DFT results

| Crystal | Symmetry | Functional | Remark | Highest spin moment of any atom [Bohr magnetons] |
|---|---|---|---|---|
| In15CdSe16 | P3m1 | HSE06+D3(BJ) | doubtful | 0.065 |